Simulation summary

## LiSbSe2 [C2/c]
r2SCAN+rVV10 results
formation energy: -0.72 eV per atom

## Tl2Sb [Pnma]
r2SCAN results
formation energy: -0.01 eV per atom